{"compound": "monoclinic HfO2", "space_group": "P21/c", "system": "In on Hf's site next to interstitial Li, charge +1, spin 1/2, about C1 symmetry, nucleus: Hf with 7 O at 2.07 to 2.19 Å, 2.16 Å from the atom with the most spin", "method": "PBEsol on HSE06 geometries", "remark": "the isotropic part lacks core polarization", "A_iso(¹⁷⁷Hf) [MHz]": -14.8, "¹⁷⁷Hf anisotropic hyperfine parameter b (A∥ = a + 2b) [MHz]": -0.36}